Compound; Space group; Case; Method; Remark; γ_surf [J m⁻²]
Cs4Zn7Sn6Sb10(12-32) surface; R3c, No. 161; -; r2SCAN meta-GGA; may be polar; 0.43
MgAl2SiP4(0 1 0) surface; Pmn2_1, No. 31; -; r2SCAN+rVV10; -; 0.95
lead scandium antimonate(11-20) surface; R3, No. 146; -; r2SCAN meta-GGA; -; 0.99
distrontium cerate(0 1 0) surface; Pbam, No. 55; -; r2SCAN meta-GGA; -; 0.97
SnGe2O6(1 1 0) surface; Pbcn, No. 60; -; r2SCAN meta-GGA; -; 1.49
KNaMg2H2F4; P4/mmm; (102) surface; r2SCAN+rVV10; -; 0.81
CuIn5Te8(1 0 1) surface; I-4m2, No. 119; -; r2SCAN+rVV10; -; 0.53
Ta2IrAl3(21-30) surface; P6_3/mmc, No. 194; -; DFT (PBEsol); -; 2.28
Y2Zr3Rh2; C2/c; (111) surface; r2SCAN meta-GGA; -; 1.40
HfTa2Sb; P42/mmc; (102) surface; r2SCAN+rVV10; -; 2.02
FeCu; P4/mmm; (001) surface; r2SCAN meta-GGA; -; 2.11
Ta2VB2(1 0 0) surface; P4/mbm, No. 127; -; r2SCAN meta-GGA; -; 3.84
iron vanadate(1 1 -1) surface; P-1, No. 2; -; r2SCAN+U; -; 0.72
ordered Hg0.5Cd0.5In(1 1 0) surface; P4/mmm, No. 123; -; r2SCAN meta-GGA; -; 0.31
NiAs-type magnesium polonide(11-22) surface; P6_3/mmc, No. 194; -; r2SCAN+rVV10; -; 0.50
Lu3BiMo2O12(1 0 1) surface; P-1, No. 2; -; r2SCAN+U; perhaps lowered by a distortion; 0.79
Tl2GaGe2Si2BO12(0 1 0) surface; C2/c, No. 15; -; r2SCAN meta-GGA; -; 0.77
CaZr2MoIn2(0 0 1) surface; P4/mmm, No. 123; -; DFT (PBEsol); -; 1.01
Ba3Au4Al4; Immm; (101) surface; r2SCAN meta-GGA; -; 0.75
Ca3SnTe4(1 1 0) surface; Pm-3m, No. 221; -; r2SCAN meta-GGA; -; 0.44
Na4Pt2O(1 0 3) surface; I4/mmm, No. 139; -; r2SCAN meta-GGA; -; 0.57
ZrNb3O6; R-3; (3-1-21) surface; r2SCAN meta-GGA; -; 1.25
LiHf4S7; R3m; (0001) surface; r2SCAN+rVV10; -; 0.17
MnFe3Ga(1 2 -3) surface; P2_1/m, No. 11; -; r2SCAN meta-GGA; -; 2.00